{"compound": "In2GeSiO7", "space_group": "Cm", "method": "WC", "remark": "doubtful", "mh* (harmonic average over directions) [m_0]": 1.663}
{"compound": "potassium lutetium tin oxide KLuSn2O6", "space_group": "P4/mmm", "method": "r²SCAN", "mh* (harmonic average over directions) [m_0]": 1.512}
{"compound": "wurtzite SiC", "method": "PBEsol", "mh* (harmonic average over directions) [m_0]": 0.724, "measured": "SiC (6H, P63mc): hole mass 1 m_e (p-type, Hall measurements)"}
{"compound": "WGePbO6", "space_group": "P2", "system": "at 1 GPa", "method": "PBE", "mh* (harmonic average over directions) [m_0]": 2.667}
{"compound": "Mg5HgSTe2Se3", "space_group": "Cm", "method": "PBEsol", "mh* (harmonic average over directions) [m_0]": 0.459}
{"compound": "WMo3Se2Te6", "space_group": "Cm", "system": "uniaxial strain ε = -0.5% along [010]", "method": "rev-vdW-DF2", "mh* (harmonic average over directions) [m_0]": 2.133, "strain-induced change in total energy [meV/atom]": 0.271, "longitudinal stress in uniaxial tension (+) or compression (−) [GPa]": -0.660}
{"compound": "inverse spinel Mg2SnO4", "space_group": "Imma", "system": "sheared by +3% between the [010] and [001] axes", "method": "LAK", "remark": "doubtful", "mh* (harmonic average over directions) [m_0]": 2.384}
{"compound": "SnGe2TiO8", "space_group": "Cmm2", "method": "PBEsol", "mh* (harmonic average over directions) [m_0]": 1.500}